First-principles data

- gaseous Si(OMe)3(StBu), name: (tert-butanethiolato)trimethoxysilane: binary-encounter-Bethe (BEB) theory on Hartree-Fock orbitals with an ωB97M-V threshold (remark: not checked against measurements) total electron-impact ionization cross section at 10 eV 0.261 Å², total electron-impact ionization cross section at 12 eV 0.821 Å², total electron-impact ionization cross section at 15 eV 3.01 Å², total electron-impact ionization cross section at 20 eV 8.74 Å², total electron-impact ionization cross section at 30 eV 18.1 Å², total electron-impact ionization cross section at 50 eV 26.5 Å²
- gaseous Ir(OAc)2, name: bis(acetato)iridium: binary-encounter-Bethe (BEB) theory on Hartree-Fock orbitals with an ωB97M-V threshold (remark: not checked against measurements; Hartree-Fock's electronic state may differ from DFT's) total electron-impact ionization cross section at 10 eV 0.149 Å², total electron-impact ionization cross section at 12 eV 0.559 Å², total electron-impact ionization cross section at 15 eV 1.74 Å², total electron-impact ionization cross section at 20 eV 5.07 Å², total electron-impact ionization cross section at 30 eV 11.0 Å², total electron-impact ionization cross section at 50 eV 16.6 Å²
- gaseous Pt(PF3)4, name: tetrakis(trifluorophosphine)platinum: binary-encounter-Bethe (BEB) theory on Hartree-Fock orbitals with an ωB97M-V threshold (remark: not checked against measurements; Hartree-Fock's electronic state may differ from DFT's) total electron-impact ionization cross section at 10 eV 0.0847 Å², total electron-impact ionization cross section at 12 eV 0.769 Å², total electron-impact ionization cross section at 15 eV 1.79 Å², total electron-impact ionization cross section at 20 eV 3.91 Å², total electron-impact ionization cross section at 30 eV 10.9 Å², total electron-impact ionization cross section at 50 eV 19.1 Å²
- gaseous MoBr(CO)3, name: bromotricarbonylmolybdenum: binary-encounter-Bethe (BEB) theory on Hartree-Fock orbitals with an ωB97M-V threshold (remark: not checked against measurements; Hartree-Fock's electronic state may differ from DFT's) total electron-impact ionization cross section at 10 eV 0.148 Å², total electron-impact ionization cross section at 12 eV 0.864 Å², total electron-impact ionization cross section at 15 eV 2.60 Å², total electron-impact ionization cross section at 20 eV 5.40 Å², total electron-impact ionization cross section at 30 eV 10.2 Å², total electron-impact ionization cross section at 50 eV 14.4 Å²
- gaseous MoO2Cl(NEtMe), name: chloro(ethylmethylamido)dioxomolybdenum: binary-encounter-Bethe (BEB) theory on Hartree-Fock orbitals with an ωB97M-V threshold (remark: not checked against measurements; Hartree-Fock's electronic state may differ from DFT's) total electron-impact ionization cross section at 10 eV 0.0582 Å², total electron-impact ionization cross section at 12 eV 0.309 Å², total electron-impact ionization cross section at 15 eV 1.28 Å², total electron-impact ionization cross section at 20 eV 4.91 Å², total electron-impact ionization cross section at 30 eV 10.9 Å², total electron-impact ionization cross section at 50 eV 16.5 Å²
- gaseous SeI4, name: selenium tetraiodide: binary-encounter-Bethe (BEB) theory on Hartree-Fock orbitals with an ωB97M-V threshold (remark: not checked against measurements) total electron-impact ionization cross section at 10 eV 0.866 Å², total electron-impact ionization cross section at 12 eV 3.47 Å², total electron-impact ionization cross section at 15 eV 8.11 Å², total electron-impact ionization cross section at 20 eV 14.5 Å², total electron-impact ionization cross section at 30 eV 21.2 Å², total electron-impact ionization cross section at 50 eV 24.8 Å²
- gaseous ZnCl(hmds), name: (bis(trimethylsilyl)amido)chlorozinc: binary-encounter-Bethe (BEB) theory on Hartree-Fock orbitals with an ωB97M-V threshold (remark: not checked against measurements) total electron-impact ionization cross section at 10 eV 0.191 Å², total electron-impact ionization cross section at 12 eV 0.626 Å², total electron-impact ionization cross section at 15 eV 3.08 Å², total electron-impact ionization cross section at 20 eV 10.1 Å², total electron-impact ionization cross section at 30 eV 20.1 Å², total electron-impact ionization cross section at 50 eV 28.4 Å²
- gaseous SiMe2F(NHSiMe3), name: fluorodimethyl(trimethylsilylamino)silane: binary-encounter-Bethe (BEB) theory on Hartree-Fock orbitals with an ωB97M-V threshold (remark: not checked against measurements) total electron-impact ionization cross section at 10 eV 0.0890 Å², total electron-impact ionization cross section at 12 eV 0.413 Å², total electron-impact ionization cross section at 15 eV 1.85 Å², total electron-impact ionization cross section at 20 eV 6.91 Å², total electron-impact ionization cross section at 30 eV 14.6 Å², total electron-impact ionization cross section at 50 eV 21.2 Å²
- gaseous GeH2(CF3), name: dihydrido(trifluoromethyl)germanium: binary-encounter-Bethe (BEB) theory on Hartree-Fock orbitals with an ωB97M-V threshold (remark: not checked against measurements) total electron-impact ionization cross section at 10 eV 0.0793 Å², total electron-impact ionization cross section at 12 eV 0.308 Å², total electron-impact ionization cross section at 15 eV 0.812 Å², total electron-impact ionization cross section at 20 eV 1.96 Å², total electron-impact ionization cross section at 30 eV 4.40 Å², total electron-impact ionization cross section at 50 eV 6.80 Å²
- gaseous SiMe3(acac), name: (acetylacetonato)trimethylsilane: binary-encounter-Bethe (BEB) theory on Hartree-Fock orbitals with an ωB97M-V threshold (remark: not checked against measurements) total electron-impact ionization cross section at 10 eV 0.212 Å², total electron-impact ionization cross section at 12 eV 0.620 Å², total electron-impact ionization cross section at 15 eV 2.04 Å², total electron-impact ionization cross section at 20 eV 7.13 Å², total electron-impact ionization cross section at 30 eV 15.3 Å², total electron-impact ionization cross section at 50 eV 22.6 Å²
- gaseous Ti(OMe)4, name: tetramethoxotitanium: binary-encounter-Bethe (BEB) theory on Hartree-Fock orbitals with an ωB97M-V threshold (remark: not checked against measurements; Hartree-Fock's electronic state may differ from DFT's) total electron-impact ionization cross section at 10 eV 0.0416 Å², total electron-impact ionization cross section at 12 eV 0.452 Å², total electron-impact ionization cross section at 15 eV 1.96 Å², total electron-impact ionization cross section at 20 eV 5.61 Å², total electron-impact ionization cross section at 30 eV 12.1 Å², total electron-impact ionization cross section at 50 eV 18.1 Å²
- gaseous CuCl(NMe3), name: chloro(trimethylamine)copper: binary-encounter-Bethe (BEB) theory on Hartree-Fock orbitals with an ωB97M-V threshold (remark: not checked against measurements; its ionization threshold is unsure; Hartree-Fock's electronic state may differ from DFT's) total electron-impact ionization cross section at 10 eV 0.437 Å², total electron-impact ionization cross section at 12 eV 1.21 Å², total electron-impact ionization cross section at 15 eV 2.47 Å², total electron-impact ionization cross section at 20 eV 5.38 Å², total electron-impact ionization cross section at 30 eV 10.2 Å², total electron-impact ionization cross section at 50 eV 14.8 Å²
- gaseous Pd(PF3), name: (trifluorophosphine)palladium: binary-encounter-Bethe (BEB) theory on Hartree-Fock orbitals with an ωB97M-V threshold (remark: not checked against measurements; Hartree-Fock's electronic state may differ from DFT's) total electron-impact ionization cross section at 10 eV 0.144 Å², total electron-impact ionization cross section at 12 eV 0.594 Å², total electron-impact ionization cross section at 15 eV 1.61 Å², total electron-impact ionization cross section at 20 eV 3.26 Å², total electron-impact ionization cross section at 30 eV 6.37 Å², total electron-impact ionization cross section at 50 eV 9.46 Å²
- gaseous Ru(O)H, name: hydridooxoruthenium: binary-encounter-Bethe (BEB) theory on Hartree-Fock orbitals with an ωB97M-V threshold (remark: not checked against measurements; Hartree-Fock's electronic state may differ from DFT's) total electron-impact ionization cross section at 10 eV 0.0896 Å², total electron-impact ionization cross section at 12 eV 0.320 Å², total electron-impact ionization cross section at 15 eV 1.05 Å², total electron-impact ionization cross section at 20 eV 2.52 Å², total electron-impact ionization cross section at 30 eV 4.51 Å², total electron-impact ionization cross section at 50 eV 6.12 Å²
- gaseous SiMe3(OtBu), name: (tert-butoxy)trimethylsilane: binary-encounter-Bethe (BEB) theory on Hartree-Fock orbitals with an ωB97M-V threshold (remark: not checked against measurements) total electron-impact ionization cross section at 10 eV 0.0605 Å², total electron-impact ionization cross section at 12 eV 0.385 Å², total electron-impact ionization cross section at 15 eV 1.83 Å², total electron-impact ionization cross section at 20 eV 7.04 Å², total electron-impact ionization cross section at 30 eV 14.9 Å², total electron-impact ionization cross section at 50 eV 21.7 Å²
- gaseous ZnEt2(NH3), name: amminediethylzinc: binary-encounter-Bethe (BEB) theory on Hartree-Fock orbitals with an ωB97M-V threshold (remark: not checked against measurements) total electron-impact ionization cross section at 10 eV 0.462 Å², total electron-impact ionization cross section at 12 eV 1.13 Å², total electron-impact ionization cross section at 15 eV 2.80 Å², total electron-impact ionization cross section at 20 eV 6.50 Å², total electron-impact ionization cross section at 30 eV 12.0 Å², total electron-impact ionization cross section at 50 eV 16.6 Å²
- gaseous Cr(CO)6, name: hexacarbonylchromium: binary-encounter-Bethe (BEB) theory on Hartree-Fock orbitals with an ωB97M-V threshold (remark: not checked against measurements; its ionization threshold is unsure; Hartree-Fock's electronic state may differ from DFT's) total electron-impact ionization cross section at 10 eV 0.500 Å², total electron-impact ionization cross section at 12 eV 1.08 Å², total electron-impact ionization cross section at 15 eV 1.82 Å², total electron-impact ionization cross section at 20 eV 3.90 Å², total electron-impact ionization cross section at 30 eV 9.62 Å², total electron-impact ionization cross section at 50 eV 15.6 Å²
- gaseous AlCl2(dmp), name: dichloro(3-dimethylaminopropyl)aluminium: binary-encounter-Bethe (BEB) theory on Hartree-Fock orbitals with an ωB97M-V threshold (remark: not checked against measurements) total electron-impact ionization cross section at 10 eV 0.0754 Å², total electron-impact ionization cross section at 12 eV 0.486 Å², total electron-impact ionization cross section at 15 eV 2.70 Å², total electron-impact ionization cross section at 20 eV 7.86 Å², total electron-impact ionization cross section at 30 eV 15.5 Å², total electron-impact ionization cross section at 50 eV 21.9 Å²
- gaseous FeF(CO)4, name: tetracarbonylfluoroiron: binary-encounter-Bethe (BEB) theory on Hartree-Fock orbitals with an ωB97M-V threshold (remark: not checked against measurements; its ionization threshold is unsure; Hartree-Fock's electronic state may differ from DFT's) total electron-impact ionization cross section at 10 eV 0.139 Å², total electron-impact ionization cross section at 12 eV 0.285 Å², total electron-impact ionization cross section at 15 eV 0.579 Å², total electron-impact ionization cross section at 20 eV 1.93 Å², total electron-impact ionization cross section at 30 eV 5.99 Å², total electron-impact ionization cross section at 50 eV 10.5 Å²
- gaseous HfCl3(NHMe), name: trichloro(methylamido)hafnium: binary-encounter-Bethe (BEB) theory on Hartree-Fock orbitals with an ωB97M-V threshold (remark: not checked against measurements; Hartree-Fock's electronic state may differ from DFT's) total electron-impact ionization cross section at 10 eV 0.0404 Å², total electron-impact ionization cross section at 12 eV 0.304 Å², total electron-impact ionization cross section at 15 eV 1.85 Å², total electron-impact ionization cross section at 20 eV 6.07 Å², total electron-impact ionization cross section at 30 eV 11.8 Å², total electron-impact ionization cross section at 50 eV 16.4 Å²
- gaseous TiCl3(NMe2), name: trichloro(dimethylamido)titanium: binary-encounter-Bethe (BEB) theory on Hartree-Fock orbitals with an ωB97M-V threshold (remark: not checked against measurements; Hartree-Fock's electronic state may differ from DFT's) total electron-impact ionization cross section at 10 eV 0.0761 Å², total electron-impact ionization cross section at 12 eV 0.345 Å², total electron-impact ionization cross section at 15 eV 1.90 Å², total electron-impact ionization cross section at 20 eV 6.31 Å², total electron-impact ionization cross section at 30 eV 12.6 Å², total electron-impact ionization cross section at 50 eV 17.9 Å²
- gaseous Nb(NtBu)H3, name: (tert-butylimido)trihydridoniobium: binary-encounter-Bethe (BEB) theory on Hartree-Fock orbitals with an ωB97M-V threshold (remark: not checked against measurements; Hartree-Fock's electronic state may differ from DFT's) total electron-impact ionization cross section at 10 eV 0.0615 Å², total electron-impact ionization cross section at 12 eV 0.605 Å², total electron-impact ionization cross section at 15 eV 2.57 Å², total electron-impact ionization cross section at 20 eV 6.87 Å², total electron-impact ionization cross section at 30 eV 12.8 Å², total electron-impact ionization cross section at 50 eV 17.5 Å²
- gaseous Te(NMe2)(OH), name: (dimethylamido)(hydroxo)tellurium: binary-encounter-Bethe (BEB) theory on Hartree-Fock orbitals with an ωB97M-V threshold (remark: not checked against measurements) total electron-impact ionization cross section at 10 eV 0.573 Å², total electron-impact ionization cross section at 12 eV 1.37 Å², total electron-impact ionization cross section at 15 eV 2.73 Å², total electron-impact ionization cross section at 20 eV 5.58 Å², total electron-impact ionization cross section at 30 eV 9.84 Å², total electron-impact ionization cross section at 50 eV 13.3 Å²
- gaseous NbOCl, name: chlorooxoniobium: binary-encounter-Bethe (BEB) theory on Hartree-Fock orbitals with an ωB97M-V threshold (remark: not checked against measurements; Hartree-Fock's electronic state may differ from DFT's) total electron-impact ionization cross section at 10 eV 0.223 Å², total electron-impact ionization cross section at 12 eV 0.546 Å², total electron-impact ionization cross section at 15 eV 1.70 Å², total electron-impact ionization cross section at 20 eV 3.92 Å², total electron-impact ionization cross section at 30 eV 6.62 Å², total electron-impact ionization cross section at 50 eV 8.71 Å²
- gaseous SeF, name: selenium monofluoride: binary-encounter-Bethe (BEB) theory on Hartree-Fock orbitals with an ωB97M-V threshold (remark: not checked against measurements) total electron-impact ionization cross section at 10 eV 0.00844 Å², total electron-impact ionization cross section at 12 eV 0.305 Å², total electron-impact ionization cross section at 15 eV 0.893 Å², total electron-impact ionization cross section at 20 eV 1.77 Å², total electron-impact ionization cross section at 30 eV 3.16 Å², total electron-impact ionization cross section at 50 eV 4.32 Å²
- gaseous TeCl(NHMe), name: chloro(methylamido)tellurium: binary-encounter-Bethe (BEB) theory on Hartree-Fock orbitals with an ωB97M-V threshold (remark: not checked against measurements) total electron-impact ionization cross section at 10 eV 0.457 Å², total electron-impact ionization cross section at 12 eV 1.13 Å², total electron-impact ionization cross section at 15 eV 2.79 Å², total electron-impact ionization cross section at 20 eV 5.75 Å², total electron-impact ionization cross section at 30 eV 9.70 Å², total electron-impact ionization cross section at 50 eV 12.6 Å²
- gaseous GaCl2(dmp), name: dichloro(3-dimethylaminopropyl)gallium: binary-encounter-Bethe (BEB) theory on Hartree-Fock orbitals with an ωB97M-V threshold (remark: not checked against measurements) total electron-impact ionization cross section at 10 eV 0.0606 Å², total electron-impact ionization cross section at 12 eV 0.484 Å², total electron-impact ionization cross section at 15 eV 2.65 Å², total electron-impact ionization cross section at 20 eV 7.65 Å², total electron-impact ionization cross section at 30 eV 15.2 Å², total electron-impact ionization cross section at 50 eV 21.7 Å²
- gaseous CoF(NH2), name: amidofluorocobalt: binary-encounter-Bethe (BEB) theory on Hartree-Fock orbitals with an ωB97M-V threshold (remark: not checked against measurements; Hartree-Fock's electronic state may differ from DFT's) total electron-impact ionization cross section at 10 eV 0.0338 Å², total electron-impact ionization cross section at 12 eV 0.237 Å², total electron-impact ionization cross section at 15 eV 0.620 Å², total electron-impact ionization cross section at 20 eV 1.71 Å², total electron-impact ionization cross section at 30 eV 3.55 Å², total electron-impact ionization cross section at 50 eV 5.41 Å²
- gaseous GaCl2(NHtBu), name: (tert-butylamido)dichlorogallium: binary-encounter-Bethe (BEB) theory on Hartree-Fock orbitals with an ωB97M-V threshold (remark: not checked against measurements) total electron-impact ionization cross section at 10 eV 0.112 Å², total electron-impact ionization cross section at 12 eV 0.388 Å², total electron-impact ionization cross section at 15 eV 2.05 Å², total electron-impact ionization cross section at 20 eV 6.73 Å², total electron-impact ionization cross section at 30 eV 13.6 Å², total electron-impact ionization cross section at 50 eV 19.4 Å²
- gaseous PtS2, name: platinum disulfide: binary-encounter-Bethe (BEB) theory on Hartree-Fock orbitals with an ωB97M-V threshold (remark: not checked against measurements; its ionization threshold is unsure; Hartree-Fock's electronic state may differ from DFT's; spin-contaminated) total electron-impact ionization cross section at 10 eV 0.0466 Å², total electron-impact ionization cross section at 12 eV 0.606 Å², total electron-impact ionization cross section at 15 eV 2.25 Å², total electron-impact ionization cross section at 20 eV 5.12 Å², total electron-impact ionization cross section at 30 eV 8.77 Å², total electron-impact ionization cross section at 50 eV 11.6 Å²
- gaseous 1,3,5-C6H3F3, name: 1,3,5-trifluorobenzene: binary-encounter-Bethe (BEB) theory on Hartree-Fock orbitals with an ωB97M-V threshold (remark: not checked against measurements) total electron-impact ionization cross section at 10 eV 0.0575 Å², total electron-impact ionization cross section at 12 eV 0.589 Å², total electron-impact ionization cross section at 15 eV 1.36 Å², total electron-impact ionization cross section at 20 eV 3.04 Å², total electron-impact ionization cross section at 30 eV 6.88 Å², total electron-impact ionization cross section at 50 eV 11.0 Å²
- gaseous Si(CH2Ph)(OMe)3, name: (benzyl)trimethoxysilane: binary-encounter-Bethe (BEB) theory on Hartree-Fock orbitals with an ωB97M-V threshold (remark: not checked against measurements) total electron-impact ionization cross section at 10 eV 0.458 Å², total electron-impact ionization cross section at 12 eV 1.24 Å², total electron-impact ionization cross section at 15 eV 3.45 Å², total electron-impact ionization cross section at 20 eV 9.06 Å², total electron-impact ionization cross section at 30 eV 18.5 Å², total electron-impact ionization cross section at 50 eV 27.1 Å²